First-principles data

Q: What does PBE give for Br2 Cs1 O2 Rb5 [#139] (remark: doubtful: the cell and its end members may not have kept one structure)?
A: The ΔH$_{mix}$ relative to Rb$_{3}$OBr (Pm-3m) and Cs$_{3}$OBr (Pm-3m) is 1.464 meV/atom.